Simulation summary

crystal; system; method; Hf–F distance (bond broken in the reaction) [Å]; Mayer bond order of the Hf–F bond broken in the reaction; H–I distance (bond broken in the reaction) [Å]; Mayer bond order of the H–I bond broken in the reaction; Hf–I distance (bond formed in the reaction) [Å]; Mayer bond order of the Hf–I bond formed in the reaction
complex between the products HfF2I2 and HF of the gas-phase HfF3I + HI protolysis; spin-zero state; ωB97X-D3(BJ); 2.43; 0.22; 2.55; 0.09; 2.73; 0.94